Computed values

[mBJ] rhombohedral ordered Mg0.5Zn0.5GeO3 (#146): calculated direct band gap = 4.962 eV
[GW (G0W0 from PBE)] trigonal HfSSe (#156): calculated direct band gap = 2.428 eV
[PBE0@PBE] rhombohedral AsF6Na: calculated direct band gap = 8.669 eV
[RPBE+D3] stannite Cu2SiTe4Zn: calculated direct band gap = 0.335 eV; vs observed: band gap 1.47 eV (tetragonal)
[LDA] tetragonal O2SnZn (#99): calculated direct band gap = 1.782 eV
[HSE] Ge4P2BrCl, sheet: calculated direct band gap = 1.849 eV
[B3PW91] diamond cubic Si (Fd-3m): calculated direct band gap = 3.836 eV; vs observed: smallest direct gap 3.4 eV (diamond, approximate)
[LDA] paraelectric LiNbO3, +1.5% biaxial strain in the (11-20) plane, other dimensions held: calculated direct band gap = 2.393 eV; vs observed: unstrained LiNbO3 (R3c): smallest direct gap 3.9 eV (single crystal, 298 K, direct transition)